First-principles data

1. aluminum nitride, nearest-neighbor C_N–V_Al pair, M_tot = 1 μ_B at q = +3, M_tot = 0 μ_B at q = +2: DD-r2SCAN (remark: it has rearranged away from the named sites; the same atoms are lower as another defect; an unsure charge correction; such values missed their lab check) vertical optical emission energy, conduction band to defect, charge +3 before capture 3.88 eV, vertical absorption energy for exciting an electron from the defect at charge +2 to the conduction band 6.11 eV, Eem for hole capture at q = +2 (vertical, if radiative) 0.54 eV, vertical absorption energy for exciting a valence band electron to the defect at charge +3 2.77 eV
2. C in Fd-3m, W on C's site, net spin 1 μB at charge +1 and 2 μB at charge 0: hybrid DFT (HSE06) (remark: such energies were too low in their lab check) vertical optical emission energy, conduction band to defect, charge +1 before capture 3.95 eV, vertical absorption energy for exciting an electron from the defect at charge 0 to the conduction band 4.11 eV, Eem for hole capture at q = 0 (vertical, if radiative) 1.19 eV, vertical absorption energy for exciting a valence band electron to the defect at charge +1 1.34 eV
3. β-gallium(III) oxide in C2/m, nearest-neighbor Sn_Ga–V_O pair, Ga site with 6 O at avg. 2.00 Å and O site with 4 Ga at avg. 2.01 Å, spin moment 1 μB for charge +2 and 0 μB for charge +1, metastable state at charges +2 and +1: DD-r2SCAN (remark: one charge is never the lowest (negative U); the pair isn't bound at some charges; such values missed their lab check) vertical optical emission energy, conduction band to defect, charge +2 before capture 1.01 eV, vertical absorption energy for exciting an electron from the defect at charge +1 to the conduction band 3.65 eV
4. 4H-silicon carbide, nearest-neighbor Sc_Si–Sc_Si pair, both on k sites of Si, spin moment 0 μB in charge state 0 and 1 μB in charge state -1, metastable in charge state -1: HISS (remark: the spin is unsure; may be a broken-symmetry spin state; such values missed their lab check) vertical optical emission energy, conduction band to defect, charge 0 before capture 2.39 eV, vertical absorption energy for exciting an electron from the defect at charge -1 to the conduction band 3.39 eV, Eem for hole capture at q = -1 (vertical, if radiative) 0.29 eV, vertical absorption energy for exciting a valence band electron to the defect at charge 0 1.29 eV